DFT results

In the lab, BaMoO4 (I41/a) shows an optical gap of 4.5 eV (scheelite, powder, ball-milled 5 h at 500 rpm, crystallite size 24 nm, UV-Vis absorption) and an optical gap of 4.47 eV (scheelite, powder, ball-milled 30 min at 850 rpm, crystallite size 27 nm, UV-Vis absorption). At the HSE level, tetragonal BaMoO4 shows a calculated minimum direct band gap of 5.59 eV and a calculated band gap including spin-orbit coupling of 5.58 eV.
According to r²SCAN, 193Ir Mössbauer spectroscopy of Cu1 Ir1 Rh3 in P-1, No. 2 has an Ir isomer shift relative to Ir metal of 0.76 mm/s.